compound & symmetry & case & theory & remark & result \\
\hline
Ba2WCuO6 & I4/mmm & +1% biaxial strain in the (001) plane & GGA-PBEsol & - & DOS near EF (about ±0.2 eV) 0.201 states/eV per atom; spin polarization near the Fermi level -58.89 %; maximum site-projected spin moment 0.598 μB; ΔE vs. the undeformed cell 1.008 meV atom⁻¹; average in-plane normal stress (+ tensile, − compressive) 0.370 GPa \\
Co₂V & Immm & keeping the VPt₂ lattice & GGA-PBEsol & doubtful & DOS near EF (about ±0.2 eV) 1.678 states/eV per atom; average band velocity magnitude at EF 2.115 10⁵ m/s; spin polarization near the Fermi level -41.95 %; modulus of rigidity (Hill average) 38.64 GPa; polycrystalline Young's modulus (Hill) 90.15 GPa; maximum site-projected spin moment 1.464 μB \\
Pd₃Si₄ & R3̄m & - & SCAN & - & DOS near EF (about ±0.2 eV) 0.308 states/eV per atom \\
AlCu₂Zr₅ & I4/mmm & - & r²SCAN & - & DOS near EF (about ±0.2 eV) 0.764 states/eV per atom \\
Au₃In & I4/mmm & - & GGA-PBEsol & - & DOS near EF (about ±0.2 eV) 0.305 states/eV per atom; average band velocity magnitude at EF 10.80 10⁵ m/s \\
Ni₂Ta₂Zn₃ & C2/m & - & r²SCAN & - & DOS near EF (about ±0.2 eV) 0.557 states/eV per atom \\
CoFe₅Pt₄ & P4/mmm & - & WC & - & DOS near EF (about ±0.2 eV) 0.763 states/eV per atom; spin polarization near the Fermi level -48.66 %; maximum site-projected spin moment 2.991 μB \\
Ir2Rh3Ag & P3m1 & -1.5% uniaxial strain along [0001] & r²SCAN & - & DOS near EF (about ±0.2 eV) 1.192 states/eV per atom; ΔE vs. the undeformed cell 3.092 meV atom⁻¹; uniaxial stress (tension positive) -4.667 GPa \\
Sc5RhPd4 & P4/mmm & +1% biaxial strain in the (100) plane & GGA-PBEsol & - & DOS near EF (about ±0.2 eV) 0.641 states/eV per atom; average in-plane normal stress (+ tensile, − compressive) 1.806 GPa \\
Ta3RhFe2Al3 & P-62m & - & r²SCAN & doubtful: the average over energy may be far from the value at the Fermi level itself, and can even change the other way & DOS near EF (about ±0.2 eV) 0.536 states/eV per atom \\
BaCu₃O₄ & Cmmm & - & LDA & - & DOS near EF (about ±0.2 eV) 0.406 states/eV per atom \\
Ta₅V₂ & R3̄m & - & r²SCAN & - & DOS near EF (about ±0.2 eV) 1.402 states/eV per atom \\
Al₄Ge₂La₃ & C2/m & - & OFR2 & - & DOS near EF (about ±0.2 eV) 0.379 states/eV per atom \\
InNV₂ & P6₃/mmc & keeping the Ti₂InN lattice & r²SCAN & - & DOS near EF (about ±0.2 eV) 0.880 states/eV per atom \\
Mg4Pt2GaPb & P-6m2 & on the lattice of Mg4Pt2GaGe & LAK & - & DOS near EF (about ±0.2 eV) 0.141 states/eV per atom \\
hcp In & - & - & r²SCAN & - & DOS near EF (about ±0.2 eV) 0.445 states/eV per atom; average band velocity magnitude at EF 14.40 10⁵ m/s; relative energy vs. the I4/mmm polymorph 10.77 meV atom⁻¹ \\
Mo₂S₃ & P2₁/m & +0.75% (001) biaxial strain & GGA-PBEsol & doubtful: the average over energy may be far from the value at the Fermi level itself, and can even change the other way & DOS near EF (about ±0.2 eV) 0.427 states/eV per atom \\
VNi5Cu2 & I4/mmm & - & GGA-PBEsol & - & DOS near EF (about ±0.2 eV) 0.714 states/eV per atom \\
Mo₃Zn & Pm3̄n & - & HSE06 & - & DOS near EF (about ±0.2 eV) 0.495 states/eV per atom; modulus of rigidity (Hill average) 86.68 GPa; polycrystalline Young's modulus (Hill) 232.7 GPa; single-crystal elastic constant C11 427.9 GPa; single-crystal elastic constant C12 154.5 GPa; single-crystal elastic constant C44 63.35 GPa \\
Mo₅N₃W & P3m1 & +1% (0001) biaxial strain & r²SCAN+SOC & - & DOS near EF (about ±0.2 eV) 0.542 states/eV per atom; ΔE vs. the undeformed cell 4.138 meV atom⁻¹; average in-plane normal stress (+ tensile, − compressive) 5.497 GPa \\
ScNi2Ga & Cmcm & - & r²SCAN & - & DOS near EF (about ±0.2 eV) 0.539 states/eV per atom \\
Ga₅NiSc & P4/mmm & - & LDA & - & DOS near EF (about ±0.2 eV) 0.360 states/eV per atom \\
Bi₂Cs₂In₂S & I4/mmm & - & HSE06 & - & DOS near EF (about ±0.2 eV) 0.361 states/eV per atom \\
AuMgSb & F4̄3m & +2% (001) biaxial strain & r²SCAN & - & DOS near EF (about ±0.2 eV) 0.137 states/eV per atom; ΔE vs. the undeformed cell 4.844 meV atom⁻¹; average in-plane normal stress (+ tensile, − compressive) 1.657 GPa \\
TaZn₇ & Fm3̄m & - & HSE06 & - & DOS near EF (about ±0.2 eV) 0.182 states/eV per atom \\
AlNi₂V & P4/mmm & -2% (001) biaxial strain & HISS & - & DOS near EF (about ±0.2 eV) 0.546 states/eV per atom; average band velocity magnitude at EF 4.377 10⁵ m/s; ΔE vs. the undeformed cell 2.640 meV atom⁻¹; average in-plane normal stress (+ tensile, − compressive) -2.381 GPa \\
Ni4SnSi3 & Cmm2 & - & WC & - & DOS near EF (about ±0.2 eV) 0.289 states/eV per atom \\
AgCoCuSn & Pmmm & +4.5% shear deformation between [010] and [100] & PBEsol+SOC & - & DOS near EF (about ±0.2 eV) 0.642 states/eV per atom; average band velocity magnitude at EF 3.604 10⁵ m/s; ΔE vs. the undeformed cell 8.450 meV atom⁻¹; shear stress τ 4.192 GPa \\
CuOZn₃ & Pm3̄m & keeping the Ni₃CuO lattice & BEEF-vdW & - & DOS near EF (about ±0.2 eV) 0.218 states/eV per atom; modulus of rigidity (Hill average) 51.98 GPa; polycrystalline Young's modulus (Hill) 146.0 GPa; single-crystal elastic constant C11 353.0 GPa; single-crystal elastic constant C12 205.0 GPa; single-crystal elastic constant C44 40.89 GPa \\
La4Sn2O & I4/mmm & - & BEEF-vdW & doubtful: the average over energy may be far from the value at the Fermi level itself, and can even change the other way & DOS near EF (about ±0.2 eV) 1.257 states/eV per atom \\
AlLaLiY & P4mm & - & r²SCAN-L & - & DOS near EF (about ±0.2 eV) 0.669 states/eV per atom; average band velocity magnitude at EF 2.647 10⁵ m/s \\
Al₄Ba₂Ga₃Ge & P4̄m2 & +1.5% (001) biaxial strain & GGA-PBEsol & - & DOS near EF (about ±0.2 eV) 0.243 states/eV per atom; ΔE vs. the undeformed cell 3.050 meV atom⁻¹; average in-plane normal stress (+ tensile, − compressive) 1.474 GPa \\